Computed values

CrGe₁₄Re₇ (Cm, monoclinic) was studied in DFT (PBE), where its volume equals 15.5 Å³/atom.
AgCoF₆Mn (P321, trigonal) was studied in PBE+U, where its volume equals 13.2 Å³/atom.